First-principles data

Formula & Space group & Case & Theory & Remark & Result \\
\hline
Y$_{4}$C$_{5}$ & Pbam & - & r2SCAN & - & lattice constant a 6.593 Å; lattice constant b 11.97 Å; lattice constant c 3.671 Å \\
Ca$_{5}$Al$_{4}$ & C2/m & - & r2SCAN & - & lattice constant a 11.05 Å; lattice constant b 4.845 Å; lattice constant c 10.83 Å \\
TiSn$_{3}$S$_{8}$ & P2/m & - & HSE06+D3 & - & lattice constant a 6.029 Å; lattice constant b 3.583 Å; lattice constant c 12.52 Å; density 4.057 g/cm³; mean distance to the nearest neighbour 2.502 Å; β of the conventional cell 90.65 ° \\
TiMoC & R3m & Cr$_{\mathrm{Mo}}$ (site 2 of 2), substitution level 1/8 & r2SCAN & - & lattice constant a 5.927 Å; lattice constant c 14.77 Å; mean distance from the doped site to its 3 nearest neighbours 1.969 Å; change in volume per atom -1.257 % \\
Ti$_{3}$In & Pm$\bar{3}$m & - & r2SCAN & - & lattice constant a 4.154 Å \\
YScCSe & P$\bar{3}$m1 & Ge$_{\mathrm{C}}$ (next to 6 Sc), substitution level 1/8 & r2SCAN & - & lattice constant a 3.697 Å; lattice constant c 12.84 Å; mean distance from the doped site to its 6 nearest neighbours 2.609 Å; change in volume per atom 3.356 % \\
chalcopyrite MgSiAs$_{2}$ & - & vanadium substituting for magnesium, substitution level 1/10 & r2SCAN & - & lattice constant a 5.910 Å; lattice constant c 10.67 Å; mean distance from the doped site to its 4 nearest neighbours 2.536 Å; change in volume per atom -0.391 % \\
Cs2WSBr5 & I4mm & N substituting for S, 1 in 4 & r2SCAN & - & lattice constant a 7.500 Å; lattice constant c 10.99 Å; mean distance from the doped site to its nearest neighbour 1.678 Å; change in volume per atom -0.146 % \\
rutile SnO$_{2}$ & P4$_{2}$/mnm & Na$_{\mathrm{Sn}}$, 25% Na-doped & r2SCAN & - & lattice constant a 4.839 Å; lattice constant c 3.294 Å; mean distance from the doped site to its 6 nearest neighbours 2.242 Å; change in volume per atom 6.333 % \\
LaIrPdGa$_{2}$ & P4/nmm & - & r2SCAN & - & lattice constant a 4.333 Å; lattice constant c 10.26 Å; density 9.945 g/cm³; mean distance to the nearest neighbour 2.662 Å; shortest distance between two atoms 2.477 Å \\
ordered Sn$_{0.3125}$Si$_{0.1875}$Ge$_{0.5}$ & Pm & P$_{\mathrm{Ge}}$ (site 2 of 8), 6.25% P-doped & r2SCAN & - & lattice constant a 7.180 Å; lattice constant b 4.189 Å; lattice constant c 13.68 Å; mean distance from the doped site to its 4 nearest neighbours 2.528 Å; change in volume per atom -0.311 % \\
YVO4 & I41/amd & Lu substituting for Y, 1 in 6 & HSE06 & - & lattice constant a 7.109 Å; lattice constant c 6.253 Å; mean distance from the doped site to its 8 nearest neighbours 2.349 Å; change in volume per atom -0.541 % \\
Cr$_{2}$Ti$_{3}$Hf$_{2}$N$_{7}$ & R3m & C$_{\mathrm{N}}$ (site 2 of 7), 14.3% C-doped & PBEsol & - & lattice constant a 3.046 Å; lattice constant c 50.84 Å; mean distance from the doped site to its 6 nearest neighbours 2.085 Å; change in volume per atom 0.791 % \\
Ti4Mn3Fe & P4/mmm & Mg substituting for Ti (next to 8 Mn), 1 in 16 & r2SCAN & doubtful & lattice constant a 3.030 Å; lattice constant c 12.51 Å; mean distance from the doped site to its 8 nearest neighbours 2.763 Å; change in volume per atom 5.881 % \\
Ag$_{2}$Zn$_{2}$TeO$_{6}$ & C2/m & Ga$_{\mathrm{Zn}}$, substitution level 1/8 & r2SCAN & - & lattice constant a 5.323 Å; lattice constant b 9.184 Å; lattice constant c 6.447 Å; mean distance from the doped site to its 6 nearest neighbours 2.013 Å; change in volume per atom 1.163 % \\
BaMgAu2Zn2 & P-3m1 & - & r2SCAN & - & lattice constant a 4.525 Å; lattice constant c 7.611 Å; density 8.443 g/cm³; mean distance to the nearest neighbour 2.825 Å; shortest distance between two atoms 2.613 Å \\
ordered Ga$_{0.625}$Al$_{0.375}$Sb & Cm & Si$_{\mathrm{Ga}}$ (site 2 of 3), 20% Si-doped & r2SCAN & - & lattice constant a 15.15 Å; lattice constant b 8.727 Å; lattice constant c 7.532 Å; mean distance from the doped site to its 4 nearest neighbours 2.653 Å; change in volume per atom 0.757 % \\
CaAu$_{5}$ & P6/mmm & Pd$_{\mathrm{Au}}$ (8-fold site), substitution level 1/30 & r2SCAN & - & lattice constant a 5.549 Å; lattice constant c 4.622 Å; mean distance from the doped site to its 8 nearest neighbours 2.758 Å; change in volume per atom -0.504 % \\
BaLaAu$_{2}$Zn$_{2}$ & P$\bar{3}$m1 & Ga$_{\mathrm{Zn}}$, 12.5% Ga-doped & r2SCAN & - & lattice constant a 4.623 Å; lattice constant c 8.355 Å; mean distance from the doped site to its 3 nearest neighbours 2.659 Å \\
AgAl$_{6}$ & R$\bar{3}$m & - & r2SCAN & - & lattice constant a 2.864 Å; lattice constant c 47.65 Å \\
PtPd$_{2}$Al & Fmmm & - & r2SCAN & - & lattice constant a 7.596 Å; lattice constant b 7.688 Å; lattice constant c 8.018 Å \\
PdF$_{5}$ & C2/c & - & rev-vdW-DF2 & - & lattice constant a 9.304 Å; lattice constant b 4.848 Å; lattice constant c 7.079 Å; density 4.492 g/cm³; mean distance to the nearest neighbour 1.897 Å; β of the conventional cell 111.2 ° \\
CoCu$_{3}$ & P$\bar{6}$m2 & - & PBEsol & - & lattice constant a 2.484 Å; lattice constant c 8.304 Å; density 9.343 g/cm³; mean distance to the nearest neighbour 2.484 Å; shortest distance between two atoms 2.484 Å \\
PtGaS & P21 & - & r2SCAN & - & lattice constant a 6.079 Å; lattice constant b 6.078 Å; lattice constant c 6.180 Å; density 9.496 g/cm³; mean distance to the nearest neighbour 2.383 Å; β of the conventional cell 114.6 ° \\